With r²SCAN+rVV10, we obtain for PbHgSe2 (P3m1, #156) a volume of 29 Å³ per atom.